Computed values

A struck O lattice atom in HfO₂ (monoclinic baddeleyite structure, axes a < b < c, β = 99°, bonded to 4 Hf, 192-atom cell at 0 K, kicked along [1 0.58 -0.25], 31° from pointing at a bonded neighbour, on a line that passes 1.0 Å from the O atom 2.8 Å ahead, one trajectory after a recoil of 35.7 eV) was studied in r²SCAN molecular dynamics, where its recoil atom kinetic energy after 313.05 fs equals 0.20 eV and its recoil atom kinetic energy after 470.54 fs equals 0.05 eV.
Within r²SCAN molecular dynamics, a struck O lattice atom in InGaZnO₄ (layered, Ga/Zn-ordered structure, axes b < a < c, bonded to 2 Ga and 2 Zn, 182-atom cell at 0 K, kicked along [0.54 1 0.46], 52° from pointing at a bonded neighbour, on a line that passes 1.1 Å from the In atom 4.6 Å ahead, one trajectory after a recoil of 14.3 eV) (remark: may be off, as a trajectory didn't conserve energy well) is found to have a recoil atom kinetic energy after 28.82 fs of 2.76 eV, a recoil atom kinetic energy after 42.84 fs of 0.55 eV, a recoil atom kinetic energy after 62.3 fs of 0.30 eV, a recoil atom kinetic energy after 95.16 fs of 0.18 eV, a recoil atom kinetic energy after 140.16 fs of 0.20 eV and a recoil atom kinetic energy after 207.66 fs of 0.29 eV.